Simulation summary

Calculations on the decomposition of adsorbed SiH2CH3 to adsorbed SiHCH3 and adsorbed H on silicon-terminated HfSi(210) (indexed with b < c < a) with harmonic transition-state theory on r²SCAN+rVV10//rev-vdW-DF2 (remark: the same calculation in rev-vdW-DF2 missed its lab check on barriers) yield a log10(k1/s⁻¹), forward step, T = 200 °C of 10.4, a log10(k1/s⁻¹), forward step, T = 300 °C of 10.9, a log10(k1/s⁻¹), forward step, T = 400 °C of 11.3 and a log10 of the reverse reaction rate per site in s⁻¹ at unit coverages and 300 °C of 11.9.

Calculations on F on O's site in amorphous In-Ga-Zn oxide (In:Ga:Zn = 1:3:2) (at an O site originally bonded to Ga at 1.85 Å, Ga at 1.87 Å, Ga at 1.89 Å) with HSE06 (remark: a learned potential made the glass; not checked against measurements; one site in one model) yield a Fermi level, counted upwards from the conduction band minimum, at which the ion takes two electrons and parts into a neutral O vacancy and a distant ion (charge +1) of 0.14 eV.